Calculated properties

PBEsol gives ThSbAs [I4/mmm] an e-ph-limited resistivity at 300 K, minimised over current direction of 12.08 micro-ohm cm, a ratio of the resistivity along the least conductive direction to that along the most conductive of 1.39, a ρph(77 K) from Ziman's resistivity formula of 2.38 micro-ohm cm, a phonon-limited TCR at 300 K of 0.35 % per K, a Drude transport lifetime τtr at T = 300 K of 15.4 fs and a Drude plasma frequency ωp from PBEsol of 4.88 eV. PBEsol gives RbCu2S2 [I4/mmm] an e-ph-limited resistivity at 300 K, minimised over current direction of 31.68 micro-ohm cm, a ratio of the resistivity along the least conductive direction to that along the most conductive of 5.87, a ρph(77 K) from Ziman's resistivity formula of 6.67 micro-ohm cm, a phonon-limited TCR at 300 K of 0.37 % per K, a Drude transport lifetime τtr at T = 300 K of 17.1 fs and a Drude plasma frequency ωp from PBEsol of 2.55 eV.